DFT results

DFT-r2SCAN run on Ga-substituted Pbca Hf0.5Zr0.5O2 (antipolar orthorhombic), Ga/(all cations) = 12.5%, compensating O vacancy site fraction = 3.12%, epitaxially strained to the (111) plane of the polar phase at +2% biaxial strain, in its own lowest-energy orientation, single Hf14Zr14Ga4O62 SQS (remark: not checked against measurements; the polar phase is strongly distorted) finished: energy relative to the polar Pca21 film = 48.7 meV per formula unit
DFT (LDA) run on antipolar orthorhombic (Pbca) ZrO2 with uncompensated vacancies on 3.12% of the O sites, clamped to the polar phase's (111) plane at 0% biaxial strain, in its own lowest orientation, Zr32O62 cell (remark: not checked against measurements) finished: energy relative to the polar Pca21 film = -15.3 meV per formula unit
r2SCAN+rVV10 run on antipolar Pbca phase of ZrO2 with 3.12% of anion sites occupied by N and 1.56% of O sites left vacant for charge compensation, constrained to polar-phase (001) (ε_biaxial = +2%), own most stable orientation, Zr32O61N2 per cell (remark: not checked against measurements) finished: energy relative to the polar Pca21 film = -21.4 meV per formula unit
DFT-PBEsol run on cerium-doped tetragonal-phase HfO2 (P42/nmc), doping level 12.5% of cation sites, epitaxially strained to the (001) plane of the polar phase at +2% biaxial strain, in its own lowest-energy orientation, single Hf28Ce4O64 SQS (remark: the same calculation in r2SCAN+rVV10 missed its lab check; the tetragonal cell is distorted, and is tetragonal only on average) finished: energy relative to the polar Pca21 film = -11.9 meV per formula unit
HSE06 on r2SCAN+rVV10 geometries run on Y-substituted m-phase ZrO2 (P21/c) with an Y cation fraction of 12.5% and a compensating O-vacancy fraction of 3.12%, epitaxially strained to the (001) plane of the polar phase at -2% biaxial strain, in its own lowest-energy orientation, single Zr28Y4O62 SQS (remark: not checked against measurements; a more distorted form of the stress-free polar phase is lower) finished: energy relative to the polar Pca21 film = -40.0 meV per formula unit
r2SCAN+rVV10 run on Nd-substituted Pbca HfO2 (antipolar orthorhombic), Nd/(all cations) = 6.25%, compensating O vacancy site fraction = 1.56%, epitaxially strained to the (111) plane of the polar phase at 0% biaxial strain, in its own lowest-energy orientation, single Hf30Nd2O63 SQS (remark: not checked against measurements) finished: energy relative to the polar Pca21 film = -12.7 meV per formula unit
DFT (LDA) run on Pca2₁ HfO2 with Al on 6.25% and Ta on 6.25% of the cation sites, epitaxially strained to the (001) plane of the polar phase at -2% biaxial strain, in its own lowest-energy orientation, single Hf28Al2Ta2O64 SQS (remark: not checked against measurements) finished: energy relative to the polar Pca21 film = -17.5 meV per formula unit
DFT (LDA) run on tetragonal (P42/nmc) ZrO2 with In on 6.25% of the cation sites and compensating vacancies on 1.56% of the O sites, clamped to the polar phase's (111) plane at 0% biaxial strain, in its own lowest orientation, one quasi-random Zr30In2O63 cell (remark: the same calculation in r2SCAN+rVV10 missed its lab check) finished: energy relative to the polar Pca21 film = -1.0 meV per formula unit
DFT (LDA) run on polar orthorhombic (Pca21) ZrO2 with Be on 3.12% of the cation sites and compensating vacancies on 1.56% of the O sites, clamped to the polar phase's (111) plane at 0% biaxial strain, in its own lowest orientation, one quasi-random Zr31BeO63 cell (remark: not checked against measurements) finished: energy relative to the polar Pca21 film = -0.1 meV per formula unit
r2SCAN+rVV10 run on polar orthorhombic HfO2 (space group 29) with cation-site La at 6.25% and compensating O vacancies on 1.56% of the O sublattice, epitaxially strained to the (001) plane of the polar phase at +3% biaxial strain, in its own lowest-energy orientation, single Hf30La2O63 SQS (remark: not checked against measurements) finished: energy relative to the polar Pca21 film = -27.1 meV per formula unit
HSE06 on r2SCAN+rVV10 geometries run on monoclinic (P21/c) Hf0.5Zr0.5O2, clamped to the polar phase's (011) plane at -3% biaxial strain, in its own lowest orientation, one quasi-random Hf16Zr16O64 cell (remark: not checked against measurements) finished: energy relative to the polar Pca21 film = -127.4 meV per formula unit
DFT (LDA) run on polar orthorhombic ZrO2 (space group 29) with cation-site La at 6.25% and compensating O vacancies on 1.56% of the O sublattice, epitaxially strained to the (001) plane of the polar phase at -2% biaxial strain, in its own lowest-energy orientation, single Zr30La2O63 SQS (remark: not checked against measurements) finished: energy relative to the polar Pca21 film = -23.5 meV per formula unit
HSE06 on r2SCAN+rVV10 geometries run on Ba-substituted Pbca ZrO2 (antipolar orthorhombic), Ba/(all cations) = 6.25%, compensating O vacancy site fraction = 3.12%, epitaxially strained to the (001) plane of the polar phase at -2% biaxial strain, in its own lowest-energy orientation, single Zr30Ba2O62 SQS (remark: not checked against measurements) finished: energy relative to the polar Pca21 film = -44.2 meV per formula unit
DFT-r2SCAN run on tetragonal (P42/nmc) phase of HfO2 doped with Er on 6.25% of cation sites, with 1.56% of the O sites vacant for charge compensation, epitaxially strained to the (001) plane of the polar phase at -2% biaxial strain, in its own lowest-energy orientation, single Hf30Er2O63 SQS (remark: the same calculation in r2SCAN+rVV10 missed its lab check) finished: energy relative to the polar Pca21 film = 40.5 meV per formula unit
DFT-r2SCAN run on Ca-substituted Pbca Hf0.5Zr0.5O2 (antipolar orthorhombic), Ca/(all cations) = 6.25%, compensating O vacancy site fraction = 3.12%, epitaxially strained to the (111) plane of the polar phase at +2% biaxial strain, in its own lowest-energy orientation, single Hf15Zr15Ca2O62 SQS (remark: not checked against measurements) finished: energy relative to the polar Pca21 film = -5.9 meV per formula unit
HSE06 on r2SCAN+rVV10 geometries run on tetragonal (P42/nmc) phase of Hf0.5Zr0.5O2 doped with Sr on 3.12% of cation sites, with 1.56% of the O sites vacant for charge compensation, epitaxially strained to the (001) plane of the polar phase at +1% biaxial strain, in its own lowest-energy orientation, single Zr16Hf15SrO63 SQS (remark: the same calculation in r2SCAN+rVV10 missed its lab check; the tetragonal cell is distorted, and is tetragonal only on average) finished: energy relative to the polar Pca21 film = 25.5 meV per formula unit
r2SCAN+rVV10 run on antipolar orthorhombic (Pbca) ZrO2 with Sc on 12.5% of the cation sites and compensating vacancies on 3.12% of the O sites, clamped to the polar phase's (111) plane at 0% biaxial strain, in its own lowest orientation, one quasi-random Zr28Sc4O62 cell (remark: not checked against measurements; the polar phase is strongly distorted) finished: energy relative to the polar Pca21 film = -4.2 meV per formula unit
DFT-r2SCAN run on Sc-substituted m-phase HfO2 (P21/c) with a Sc cation fraction of 12.5% and a compensating O-vacancy fraction of 3.12%, epitaxially strained to the (001) plane of the polar phase at +2% biaxial strain, in its own lowest-energy orientation, single Hf28Sc4O62 SQS (remark: not checked against measurements) finished: energy relative to the polar Pca21 film = -91.8 meV per formula unit
DFT (LDA) run on titanium-doped tetragonal-phase Hf0.5Zr0.5O2 (P42/nmc), doping level 12.5% of cation sites, epitaxially strained to the (111) plane of the polar phase at +2% biaxial strain, in its own lowest-energy orientation, single Hf14Zr14Ti4O64 SQS (remark: the same calculation in r2SCAN+rVV10 missed its lab check; the tetragonal cell is distorted, and is tetragonal only on average) finished: energy relative to the polar Pca21 film = 8.3 meV per formula unit
r2SCAN+rVV10 run on cerium-doped tetragonal-phase Hf0.5Zr0.5O2 (P42/nmc), doping level 12.5% of cation sites, epitaxially strained to the (001) plane of the polar phase at 0% biaxial strain, in its own lowest-energy orientation, single Hf14Zr14Ce4O64 SQS (remark: this method missed its lab check) finished: energy relative to the polar Pca21 film = 36.1 meV per formula unit
r2SCAN+rVV10 run on Sr-substituted Pbca Hf0.5Zr0.5O2 (antipolar orthorhombic), Sr/(all cations) = 6.25%, compensating O vacancy site fraction = 3.12%, epitaxially strained to the (111) plane of the polar phase at -2% biaxial strain, in its own lowest-energy orientation, single Hf15Zr15Sr2O62 SQS (remark: not checked against measurements) finished: energy relative to the polar Pca21 film = -31.2 meV per formula unit
r2SCAN+rVV10 run on polar orthorhombic (Pca21) Hf0.5Zr0.5O2 with Sn on 6.25% of the cation sites, clamped to the polar phase's (001) plane at -2% biaxial strain, in its own lowest orientation, one quasi-random Hf15Zr15Sn2O64 cell (remark: not checked against measurements) finished: energy relative to the polar Pca21 film = -21.9 meV per formula unit
DFT-r2SCAN run on polar orthorhombic Hf0.5Zr0.5O2 (space group 29) with cation-site Ba at 3.12% and compensating O vacancies on 1.56% of the O sublattice, epitaxially strained to the (111) plane of the polar phase at -3% biaxial strain, in its own lowest-energy orientation, single Zr16Hf15BaO63 SQS (remark: not checked against measurements) finished: energy relative to the polar Pca21 film = 0.0 meV per formula unit
DFT-r2SCAN run on Hf0.5Zr0.5O2:La,Ta (6.25 and 6.25 cat%, respectively) in the monoclinic P21/c phase, epitaxially strained to the (001) plane of the polar phase at 0% biaxial strain, in its own lowest-energy orientation, single Hf14Zr14La2Ta2O64 SQS (remark: not checked against measurements) finished: energy relative to the polar Pca21 film = -28.6 meV per formula unit
DFT-PBEsol run on polar orthorhombic HfO2 (space group 29) with cation-site Ca at 6.25% and compensating O vacancies on 3.12% of the O sublattice, epitaxially strained to the (111) plane of the polar phase at 0% biaxial strain, in its own lowest-energy orientation, single Hf30Ca2O62 SQS (remark: not checked against measurements) finished: energy relative to the polar Pca21 film = 0.0 meV per formula unit
DFT-PBEsol run on tetragonal (P42/nmc) Hf0.5Zr0.5O2 with uncompensated vacancies on 3.12% of the O sites, clamped to the polar phase's (111) plane at +2% biaxial strain, in its own lowest orientation, one quasi-random Hf16Zr16O62 cell (remark: the same calculation in r2SCAN+rVV10 missed its lab check; the tetragonal cell is distorted, and is tetragonal only on average) finished: energy relative to the polar Pca21 film = 20.9 meV per formula unit
DFT-r2SCAN run on Be-substituted m-phase Hf0.5Zr0.5O2 (P21/c) with a Be cation fraction of 3.12% and a compensating O-vacancy fraction of 1.56%, epitaxially strained to the (111) plane of the polar phase at +2% biaxial strain, in its own lowest-energy orientation, single Zr16Hf15BeO63 SQS (remark: not checked against measurements) finished: energy relative to the polar Pca21 film = -26.4 meV per formula unit
DFT-r2SCAN run on polar orthorhombic HfO2 (space group 29) with cation-site Gd at 6.25% and compensating O vacancies on 1.56% of the O sublattice, epitaxially strained to the (001) plane of the polar phase at +2% biaxial strain, in its own lowest-energy orientation, single Hf30Gd2O63 SQS (remark: not checked against measurements) finished: energy relative to the polar Pca21 film = -15.5 meV per formula unit
r2SCAN+rVV10 run on Zn-substituted m-phase Hf0.5Zr0.5O2 (P21/c) with a Zn cation fraction of 3.12% and a compensating O-vacancy fraction of 1.56%, epitaxially strained to the (001) plane of the polar phase at 0% biaxial strain, in its own lowest-energy orientation, single Zr16Hf15ZnO63 SQS (remark: not checked against measurements) finished: energy relative to the polar Pca21 film = -32.4 meV per formula unit
DFT-PBEsol run on polar orthorhombic HfO2 (space group 29) with cation-site Lu at 6.25% and compensating O vacancies on 1.56% of the O sublattice, epitaxially strained to the (111) plane of the polar phase at 0% biaxial strain, in its own lowest-energy orientation, single Hf30Lu2O63 SQS (remark: not checked against measurements) finished: energy relative to the polar Pca21 film = 0.0 meV per formula unit
DFT-r2SCAN run on Y-substituted Pbca HfO2 (antipolar orthorhombic), Y/(all cations) = 6.25%, compensating O vacancy site fraction = 1.56%, epitaxially strained to the (111) plane of the polar phase at 0% biaxial strain, in its own lowest-energy orientation, single Hf30Y2O63 SQS (remark: not checked against measurements) finished: energy relative to the polar Pca21 film = -12.0 meV per formula unit
DFT (LDA) run on polar orthorhombic ZrO2 (space group 29) with cation-site Ga at 6.25% and compensating O vacancies on 1.56% of the O sublattice, epitaxially strained to the (001) plane of the polar phase at -3% biaxial strain, in its own lowest-energy orientation, single Zr30Ga2O63 SQS (remark: not checked against measurements) finished: energy relative to the polar Pca21 film = -57.5 meV per formula unit